| compound | symmetry | theory | shear modulus [GPa] | Young's modulus [GPa] |
|---|---|---|---|---|
| magnesium titanium nitride (Mg₆Ti₉N₁₆) | P2/m, No. 10 | DFT-r2SCAN | 144 | 349 |
| nickel cadmium indium antimonide (Ni₂₁Cd₅In₉Sb₇) | P6̄, No. 174 | DFT-r2SCAN | 44 | 117 |
| lanthanum palladium thorium telluride (La₄Pd₂ThTe₈) | I4̄, No. 82 | r²SCAN+rVV10 | 25 | 66 |
| magnesium carbide (MgC₂) | P4₂/mnm, No. 136 | r²SCAN+rVV10 | 29 | 79 |
| hafnium tantalum germanide (Hf₁₅TaGe₁₆) | Cm, No. 8 | DFT-r2SCAN | 72 | 184 |
| La-Pd compound La₃Pd₂ | C2/m, No. 12 | DFT-r2SCAN | 16 | 43 |
| Na₂O₉Si₄ | P2₁/c, No. 14 | r²SCAN+rVV10 | 33 | 76 |
| MoO₁₂ReSr₂TcTl | C2/c, No. 15 | DFT-r2SCAN | 22 | 57 |
| LiCr4Rh(CO)20(C2HNF2)3(CN)F2 | P1 | r²SCAN+rVV10 | 7 | 19 |
| half-Heusler HfPtSn | - | r²SCAN+rVV10 | 75 | 194 |
| C₈GeSi₇ | P6₃mc, No. 186 | DFT-r2SCAN | 197 | 456 |
| Al₄F₃₀In₄MgNi | P1̄, No. 2 | r²SCAN+rVV10 | 39 | 90 |
| scandium tungsten boride (Sc₂W₅B₇) | Cmcm, No. 63 | DFT-r2SCAN | 223 | 532 |
| Co-Ru-In-Al compound Co₃Ru₃In₂Al₄ | P4/mmm, No. 123 | DFT-r2SCAN | 102 | 257 |
| NiP₂S₆Zn | P2₁/c, No. 14 | r²SCAN+rVV10 | 31 | 77 |
| hafnium titanium molybdenum carbide (HfTi₂Mo₃C₆) | R3m, No. 160 | DFT-r2SCAN | 215 | 523 |